formula; space group; system; method; remark; result
NbMo5; Cmmm; (010) surface, 6.7 Å film; LDA; -; "average distance from each atom to its closest neighbor 2.665 angstrom; distance between the top and bottom atomic planes of the slab 4.380 angstrom; shortest interatomic distance d_min 2.638 angstrom"
Sn₃SSe₅; -; two-dimensional (2D) nanosheet; r2SCAN+SOC; doubtful; m_e* 0.34 m_e
rhombohedral sodium niobate (NaNbO₃); R3c; (112̄0) facet, 8.1 Å slab; PBEsol; -; valence band maximum below the vacuum level 6.94 eV
Cd3TeSe2; Cmc21; -; PBE; doubtful: the gap is so narrow that the bands may be inverted; harmonic mean of the directional hole effective masses 0.116 m_e